Simulation summary

rigid-ion Morse (force field) predicts that MgO (Fm-3m, No. 225) (+1.5% uniaxial deformation along [110]) has an energy relative to the unstrained cell of 1.650 meV/atom and a uniaxial stress, positive in tension of 3.661 GPa. MACE-MPA-0 (machine-learned potential) predicts that FeCoPt (C2/m, No. 12) (under biaxial strain of +2% in the (100) plane) has an energy relative to the unstrained cell of 10.65 meV/atom and a mean in-plane stress, positive in tension of 6.297 GPa. GGA-PBE predicts that 8H-SiC (under uniaxial strain of +1.5% in the [11-20] direction, other dimensions fixed) has an energy relative to the unstrained cell of 3.457 meV/atom and a uniaxial stress, positive in tension of 6.937 GPa. PET-OMAD-S+D3(BJ) (machine-learned potential) predicts that gamma-Li3VO4 (under uniaxial strain of +3% in the [001] direction, other dimensions fixed) has an energy relative to the unstrained cell of 2.165 meV/atom and a uniaxial stress, positive in tension of 2.247 GPa. r²SCAN predicts that Hf3NbO8 (Pm-3m) (+3% biaxial strain in the (001) plane) (remark: doubtful) has an energy relative to the unstrained cell of 35.44 meV/atom. GGA-PBE gives beta-quartz SiO2 (+2% uniaxial deformation along [11-20]) an energy relative to the unstrained cell of 2.186 meV/atom and a uniaxial stress, positive in tension of 2.593 GPa. GGA-PBEsol predicts that cubic CsPbBr3 (Pm-3m) (+1% uniaxial strain along [110]) has an energy relative to the unstrained cell of 0.159 meV/atom and a uniaxial stress, positive in tension of 0.137 GPa. MACE-MPA-0+D3(BJ) (machine-learned potential) predicts that Cs3AgO (P6_3/mmc, No. 194) (under biaxial strain of -3% in the (10-10) plane) has an energy relative to the unstrained cell of 6.388 meV/atom and a mean in-plane stress, positive in tension of -0.919 GPa. GGA-PBEsol gives Ba2ScTaO6 (Pmm2, No. 25) (-3% uniaxial deformation along [100]) an energy relative to the unstrained cell of 12.46 meV/atom and a uniaxial stress, positive in tension of -9.567 GPa. MACE-MPA-0 (machine-learned potential) gives InPS4 (I-4, No. 82) (under uniaxial strain of +3% in the [100] direction, other dimensions fixed) an energy relative to the unstrained cell of 2.006 meV/atom and a uniaxial stress, positive in tension of 0.819 GPa. MACE-MPA-0 (machine-learned potential) predicts that an ultrathin sheet of PbO (in-plane εxx = εyy = +1%) has an energy relative to the unstrained cell of 1.236 meV/atom and a mean in-plane stress, positive in tension of 0.451 N/m. PET-OMat-S (machine-learned potential) predicts that Ce3In (Pm-3m, No. 221) (under biaxial strain of +0.75% in the (110) plane) has an energy relative to the unstrained cell of 0.982 meV/atom and a mean in-plane stress, positive in tension of 0.722 GPa.